First-principles data

When a surface Ga atom (bonded to H and 3 O; level with the adsorbate-free surface's top heavy atom) beside reacted trisilylamine (split into H8NSi3 (on Ga and O) and H (on Ga)) on bare β-Ga2O3(010) (coverage 0.73 per nm²) is calculated with r2SCAN ΔSCF on r2SCAN+rVV10 geometries (remark: its lab check passed, but had no case like this; the surface is metastable, as it has a lower form; its calibration, in a metal, may not carry over; other products may be lower), the E_B(Ga 2p3/2) (adsorbate-free surface E_vac = 0, calibrated to one experimental line) is 1123.26 eV.